Q: What does PBE give for tetragonal hafnium dioxide?
A: The energy relative to the P21/c structure is 54.49 meV/atom.